First-principles data

Q: What does r2SCAN give for a (310)-oriented surface of B2 CeHg?
A: The E_surf is 1.01 J m⁻².

Q: What does r²SCAN+rVV10 give for a (101)-oriented surface of Mg₂CdSe₃ (space group Cc)?
A: The E_surf is 0.58 J m⁻².

Q: What does r²SCAN+rVV10 give for a (011̄5)-oriented surface of Hf₄CN₃ (space group R3̄m)?
A: The E_surf is 2.32 J m⁻².

Task: estimate the r²SCAN+rVV10 result for the (100) surface of RbAlI3 (space group P21/c).
Answer: E_surf 0.13 J m⁻²

Task: estimate the PBEsol result for the (321) surface of V6GeSi (space group Pm-3).
Answer: E_surf 2.77 J m⁻²

Q: What does r2SCAN give for a (112)-oriented surface of Nd₂Au₅Zn₅ (space group Pmmm)?
A: The E_surf is 1.16 J m⁻².

Q: What does r2SCAN give for a (010)-oriented surface of MnAl₂Ge (space group Cmcm)?
A: The E_surf is 1.33 J m⁻².

Q: What does r²SCAN+D4 give for a (111̄)-oriented surface of AlC₄N₂H₄Br₃ (space group C2/c)?
A: The E_surf is 0.10 J m⁻².

Task: estimate the r²SCAN+rVV10 result for a (201)-oriented surface of La₄N₃F (space group Cmmm).
Answer: E_surf 0.92 J m⁻²

Task: estimate the r²SCAN+rVV10 result for a (0001)-oriented surface of NaSnP (space group P6₃mc).
Answer: E_surf 0.54 J m⁻²

Task: estimate the r²SCAN+rVV10 result for the (001) surface of Ag5Ga (space group C2/m).
Answer: E_surf 1.14 J m⁻²

Task: estimate the r²SCAN+rVV10 result for a (131)-oriented surface of Hg₂InBr (space group Cmcm).
Answer: E_surf 0.27 J m⁻²

Task: estimate the r2SCAN result for a (001)-oriented surface of Ba₃SnO₅ (space group Amm2).
Answer: E_surf 0.81 J m⁻²

Q: What does r2SCAN give for a (001)-oriented surface of Fe₇Ge (space group I4/mmm)?
A: The E_surf is 1.95 J m⁻².

Task: estimate the r2SCAN result for a (311)-oriented surface of GdNi₂ (space group Fd3̄m).
Answer: E_surf 1.54 J m⁻²

Q: What does r2SCAN give for a (110)-oriented surface of Ti₃Cu₄ (space group I4/mmm)?
A: The E_surf is 1.96 J m⁻².